Simulation summary

Compound	Case	Method	Remark	Result
gas-phase ligand exchange between MoF6 and Al(N(CH3)2)3 to form Mo(N(CH3)2)F5 and Al(N(CH3)2)2F	-	PBE0-D3(BJ)//ωB97X-D3(BJ)	not checked against measurements	TS enthalpy at 298 K relative to separated reactants (singlet pathway, step 1 of 2) -25.0 kJ/mol
free-standing (100)-cut membrane of rutile-structured SnO2 (P42/mnm) comprising 6 cationic layers	bare slab subjected to a biaxial strain of +2%	PBEsol on r2SCAN+rVV10 geometries	not checked against measurements	surface energy (mean of both faces, relative to the equally strained crystal) 1.3 J m-2; energy relative to the bulk rutile (P42/mnm) phase without strain 437.7 meV per cation; energy of the equally strained crystal that it was cut from relative to the bulk rutile (P42/mnm) phase without strain 14.4 meV per cation; magnitude of the vacuum-level step across the film 0.00 eV